Calculated properties

r2SCAN+U gives CrAgF4 (P2_1/c, no. 14) a rms displacement at 298 K (F, a) of 0.128 Å, a rms displacement at 298 K (F, b) of 0.127 Å and a rms displacement at 298 K (F, c) of 0.119 Å.